Computed values

r²SCAN+rVV10 run on Ge(100)-(2×1):H (one H on each dimer atom) after adsorbing 1.6 HCl per nm², simulation cell with a 1.28 nm² cross-section parallel to the surface (remark: a rebuilt layer, which a real surface needn't reach; from a provisional projection) finished: mean H-Ge ICOHP (added H bonded to 1 Ge) = -5.95 eV, mean H-Ge bond order ICOBI (added H bonded to 1 Ge) = 0.94